DFT results

Task: estimate the HSE06 result for an N vacancy near the pseudomorphic Al0.5Ga0.5N/GaN(0001) interface (4.2 Å deep in GaN from interface 1, the Ga-polar (0001) face of GaN in contact with Al0.5Ga0.5N, 4-fold Ga coordinated) (remark: one site in one model; this method missed its lab check).
Answer: vertical transition level relative to the valence band maximum of GaN, q = 0 → -1 3.88 eV, reorganization energy in the final charge state, q = 0 → -1 0.71 eV, vertical transition level relative to the valence band maximum of GaN, q = -1 → 0 2.40 eV, reorganization energy in the final charge state, q = -1 → 0 0.76 eV and ΔQ = (Σ mi ΔR_i²)^½ between charge states 0 and -1 3.0 amu^½ Å

Q: What does HSE06 give for H interstitial near SiO2 on both polar faces of GaN (in a-SiO2, 1.8 Å from interface 1 with the Ga face (0001) of GaN, relaxed with 1 O bond(s) at charge +1 and 1 Si bond(s) at charge -1) (remark: one site in one model; one charge is only metastable; includes a wider rearrangement of the stack; the H stays a proton, with its electrons on the stack's own atoms; its depth differs with its charge; this method missed its lab check; includes rebonding)?
A: The vertical transition level relative to the valence band maximum of GaN, q = 0 → +1 is 1.01 eV, the reorganization energy in the final charge state, q = 0 → +1 is 2.39 eV and the ΔQ = (Σ mi ΔR_i²)^½ between charge states +1 and 0 is 15.7 amu^½ Å.